r2SCAN+U gives 2H-BaNiO3 in P63/mmc a shear modulus of 30 GPa and an E-modulus of 81 GPa. r2SCAN gives Sc2W4Si3C3 in C2/m a shear modulus of 86 GPa and an E-modulus of 227 GPa. r2SCAN gives tetragonal Nb₃ScO₈ in P4̄m2 a shear modulus of 61 GPa and an E-modulus of 164 GPa. r2SCAN gives tetragonal V₂Mg₇NaO₉F in P4/mmm a shear modulus of 112 GPa and an E-modulus of 269 GPa. r2SCAN predicts that Mg2SeS in Pna21 has a shear modulus of 19 GPa and an E-modulus of 51 GPa. r2SCAN+U predicts that Zn5Be4Fe3Si6O24 in P1 has a shear modulus of 53 GPa and an E-modulus of 140 GPa. r2SCAN predicts that KBaHfNbO6 in F-43m has a shear modulus of 113 GPa and an E-modulus of 281 GPa. PBEsol gives trigonal Nb₄HfSc in P3̄m1 a shear modulus of 36 GPa and an E-modulus of 100 GPa. r2SCAN gives trigonal PtPdMgBaO₆ in P3̄1m a shear modulus of 35 GPa and an E-modulus of 94 GPa. r2SCAN predicts that tetragonal LiSiBO₄ in I4̄ has a shear modulus of 77 GPa and an E-modulus of 184 GPa. r2SCAN predicts that trigonal AlBeAsTe in P3m1 has a shear modulus of 42 GPa and an E-modulus of 104 GPa. r2SCAN+rVV10 predicts that orthorhombic CuPrRaS₃ in Pnma has a shear modulus of 34 GPa and an E-modulus of 88 GPa. r2SCAN+rVV10 predicts that cubic In₂HgO₄ in Fd3̄m has a shear modulus of 39 GPa and an E-modulus of 108 GPa. r2SCAN+U predicts that monoclinic manganese(II) metavanadate (MnV₂O₆) in C2/m has a shear modulus of 27 GPa and an E-modulus of 66 GPa. r2SCAN gives cubic AlIrSc₂ in Fm3̄m a shear modulus of 58 GPa and an E-modulus of 151 GPa. r2SCAN gives tetragonal RuMo₂ in I4/mmm a shear modulus of 82 GPa and an E-modulus of 224 GPa. r2SCAN predicts that TaReB4 in P-6m2 has a shear modulus of 224 GPa and an E-modulus of 540 GPa. r2SCAN gives spinel magnesium thioaluminate a shear modulus of 40 GPa and an E-modulus of 103 GPa. r2SCAN predicts that monoclinic lanthanum(III) selenite (La₂(SeO₃)₃) in Cc has a shear modulus of 26 GPa and an E-modulus of 68 GPa. r2SCAN gives orthorhombic BaC₇ in Cmmm a shear modulus of 81 GPa and an E-modulus of 203 GPa. r2SCAN+rVV10 gives trigonal ScAgS₂ in P3m1 a shear modulus of 17.4 GPa and an E-modulus of 48.5 GPa. r2SCAN gives Ag6MoSiO8 in I41/amd a shear modulus of 23 GPa and an E-modulus of 63 GPa. r2SCAN gives layered perovskite distrontium iridium tetroxide a shear modulus of 52 GPa and an E-modulus of 139 GPa. r2SCAN predicts that monoclinic Sr₅Ge₂N₆ in C2/c has a shear modulus of 36 GPa and an E-modulus of 94 GPa.